Computed values

Task: estimate the r2SCAN+SOC result for the point defect Pd_Sn[0] (site 3 of 3) in Sr₂Pd₃InSn₄ (#115) (30 atoms/cell).
Answer: D(E) averaged from about 0.4 eV below to about 0.4 eV above EF 0.440 states/eV per atom